{"compound": "h-BN", "space_group": "P63/mmc", "system": "Al on B's site next to B on N's site, at the measured lattice, charge +3, spin 1/2, about Cs symmetry, nucleus: B with 2 N at 1.40 to 1.43 Å, 3.01 Å from the atom with the most spin, mean of 2 alike", "method": "r²SCAN on HSE06 geometries", "remark": "in a test radical the isotropic part was over 25% off the all-electron value", "¹¹B isotropic HFCC [MHz]": -4.39, "¹¹B anisotropic hyperfine constant b (A∥ = a + 2b) [MHz]": 2.77}